Fm-3m KH(100) on P63/mmc MoSe2(0001) by r2SCAN+rVV10 => work of separation 0.274 J/m², shortest distance across 3.48 Å, interface dipole -0.830 eV